Calculated properties

Within r2SCAN+U, TlBa2PrCu2O7 [P4/mmm] is found to have a formation energy of -2.1 eV per atom.
Within DFT-r2SCAN, monoclinic TiTaMo [Cm, monoclinic] is found to have a formation energy of -0.1 eV per atom.